Calculated properties

Ta2NbSbO10 (Pm) (+1% axial strain in the [100] direction) was studied in PET-OMAD-S (machine-learned potential), where its E_strain equals 1.860 meV per atom and its tension-positive uniaxial stress equals 3.701 GPa. Within DFT-LDA, Al5GaN6 (P31m) (-3% axial strain in the [0001] direction) is found to have an E_strain of 9.745 meV per atom and a tension-positive uniaxial stress of -9.714 GPa. ordered Sn0.5Ge0.5 (C2/m) ((010) in-plane biaxial strain of +1.5%) was studied in PET-OMat-S (machine-learned potential), where its E_strain equals 3.213 meV per atom and its average of the two in-plane principal stresses (tension taken as positive) equals 1.358 GPa. Ag3Cu3Al2 (R-3m) ((0001) in-plane biaxial strain of -1.2%) was studied in DFT (PBEsol), where its E_strain equals 3.318 meV per atom and its average of the two in-plane principal stresses (tension taken as positive) equals -3.122 GPa. Within DFT-LDA, ZnTe (F-43m) (under biaxial strain of -3% in the (110) plane, other dimensions fixed) is found to have an E_strain of 21.85 meV per atom and an average of the two in-plane principal stresses (tension taken as positive) of -4.519 GPa. ordered Hf0.25Zr0.75O2 (I-42m) ((001) in-plane biaxial strain of -2.4%) was studied in SevenNet-0 (machine-learned potential), where its E_strain equals 21.22 meV per atom and its average of the two in-plane principal stresses (tension taken as positive) equals -12.35 GPa. Within DFT (PBE), ordered LiTa0.5Nb0.5O3 (C2) (under biaxial strain of -4.5% in the (001) plane, other dimensions fixed) is found to have an E_strain of 46.54 meV per atom and an average of the two in-plane principal stresses (tension taken as positive) of -13.96 GPa. Within MACE-MPA-0 (machine-learned potential), ordered Ta0.5Nb0.5Co3 (P4/mmm) (+2.4% [001] uniaxial strain, lateral dimensions fixed) is found to have an E_strain of 7.441 meV per atom and a tension-positive uniaxial stress of 7.983 GPa.